Calculated properties

With PET-OMat-S (machine-learned potential), we obtain for tetragonal Co2ZrGe2 (I4/mmm) a bulk modulus of 157 GPa.

With SevenNet-0 (machine-learned potential), we obtain for SrAg2P2 (I4/mmm) (remark: doubtful: the cell is unstable against strain in DFT) a bulk modulus of 65 GPa.

With PET-OMAD-S (machine-learned potential), we obtain for cubic ordered Na2Se0.25S0.75 (Pm-3m) a bulk modulus of 29 GPa.

Calculations on Zr3C2As (P63/mmc) with DFT-PBEsol yield a bulk modulus of 190 GPa.

With SevenNet-l3i5 (machine-learned potential), we obtain for tetragonal Sr2ZnS2F2 (P-4m2) a bulk modulus of 60 GPa.

Calculations on GaBrI2 (C2/m) with PET-OMAD-S+D3(BJ) (machine-learned potential) yield a bulk modulus of 12 GPa.

With hybrid DFT (HSE06), we obtain for Rh5Cd (P4/mmm) a bulk modulus of 227 GPa.

With PET-OMat-S (machine-learned potential), we obtain for hexagonal ordered LaZn0.5Cd1.5 (P-6m2) a bulk modulus of 45 GPa.

Calculations on monoclinic La6Sb2AsTe3 (C2/m) with PET-MAD-S 1.6 (machine-learned potential) yield a bulk modulus of 55 GPa.

Calculations on rhombohedral Nb3Mo3AgAl (R3) with DFT-PBEsol yield a bulk modulus of 206 GPa.

With DFT-PBEsol, we obtain for cubic Mn6AlGaN2 (Fm-3m) a bulk modulus of 261 GPa.

With DFT-PBEsol, we obtain for α-chromium a bulk modulus of 285 GPa. In the lab, it shows a bulk modulus of 160.2 GPa.

With SevenNet-0+D3(BJ) (machine-learned potential), we obtain for CsNa2SbO4 (I-42m) a bulk modulus of 37 GPa.

With PET-OMAD-S (machine-learned potential), we obtain for AlZr6Sn (P-6m2) a bulk modulus of 101 GPa.

Calculations on trigonal La2GdPb9 (P-3m1) with SevenNet-l3i5 (machine-learned potential) yield a bulk modulus of 46 GPa.

Calculations on triclinic Hg6S2Te3Se (P1) with PET-MAD-S 1.6 (machine-learned potential) yield a bulk modulus of 44 GPa.

Calculations on tetragonal HfRh6Ga (P4/mmm) with PET-OMat-S (machine-learned potential) yield a bulk modulus of 207 GPa.

Calculations on tetragonal Ni2CuGa (I-4m2) with PET-OMat-S (machine-learned potential) yield a bulk modulus of 160 GPa.

Calculations on monoclinic copper aluminum ditelluride (Pm) with PET-OMAD-S+D3(BJ) (machine-learned potential) (remark: doubtful) yield a bulk modulus of 41 GPa.

With PET-OMat-S (machine-learned potential), we obtain for HfTa2N (P4/nmm) a bulk modulus of 205 GPa.

With MACE-MPA-0 (machine-learned potential), we obtain for tetragonal FePtNi (I4mm) a bulk modulus of 206 GPa.

With DFT-PBEsol, we obtain for rhombohedral Zn5S2Se2Te (R3m) a bulk modulus of 65 GPa.

With PET-OMAD-S (machine-learned potential), we obtain for Li2InBiTe4 (P2/m) a bulk modulus of 32 GPa.

With DFT-PBEsol, we obtain for SrPdZn3 (I4mm) a bulk modulus of 65 GPa.